First-principles data

* amorphous organosilicate dielectric (SiCOH) with a CH₂ bridge fraction of 0.25 (model composition Si₃₂C₁₆O₄₈H₃₂), reaction Si-C + H2 → Si-H + H-C of one molecule with one Si-C bond, at one 1.86 Å bond picked as typical, with the attacked Si bonded to 2 O and 2 C, and the leaving C to 2 H and 2 Si at angles of 107°, 110° and 115° to the bond, before the molecule comes: r2SCAN+rVV10 (remark: the glass is a bond-switching model) net atomic charge on the attacked Si (Bader) 3.04 e, AIM charge on the departing carbon atom -1.40 e
* amorphous oxide of In and Zn in the atomic ratio 5:1, In atom (bonded to 6 O; to 5 O without the defect; 2.84 Å from the defect) at interstitial H (charge -1; as a hydroxyl; nearest metals In at 2.7 Å, In at 2.8 Å, In at 2.8 Å, In at 2.8 Å and In at 2.9 Å): r2SCAN meta-GGA (remark: such values missed their lab check, which had only other elements; a learned potential made the glass; metals trap two of the electrons, and in HSE06 such forms are almost never as stable as charge +1; includes a lasting rearrangement of the glass) C_Q(¹¹⁵In) 195 MHz, quadrupole asymmetry parameter η 0.77
* gas-phase reaction Si(CH3)3(NHSi(CH3)3) + cyclo[NHSiH2NHSiH2] → Si(CH3)3(cyclo[NSiH2NHSiH2]) + Si(CH3)3(NH2), second reactant: a molecular model of a silazane ring of two Si; surface modeled: silicon nitride: PBE0-D3(BJ)//ωB97X-D3(BJ) (remark: not checked against measurements; a structure keeps a stray imaginary mode) H(TS) − H(separated reactants) at 298 K on the singlet (S = 0) surface 128.3 kJ/mol
* gaseous AlC6Cl2H11O, the monomer of Al2(C6H11O)2Cl4 (C6H11O has SMILES [O-]C1CCCCC1), from the crystal with space group P-1, 1 formula unit per primitive cell: rev-vdW-DF2 total dipole moment μ_tot 2.66 D, lowest harmonic vibrational wavenumber 22 cm⁻¹